Simulation summary

Crystal & System & Functional & Remark & log10 of the site-normalized net reaction rate in s⁻¹ at 150 °C, with competing channels neglected & log10 of the site-normalized net reaction rate in s⁻¹ at 250 °C, with competing channels neglected & log10 of the site-normalized net reaction rate in s⁻¹ at 350 °C, with competing channels neglected & log10 of the site-normalized net reaction rate in s⁻¹ at 450 °C, with competing channels neglected \\
\hline
bare molybdenum(110) & reaction HCOOH → CHO2* + H* (by C-H scission), cell footprint 1.12 nm², gas pressure set to 10 Pa & transition-state theory on r2SCAN+rVV10 & this method missed its lab check on sticking probabilities & 4.6 & 4.5 & 4.5 & 4.5 \\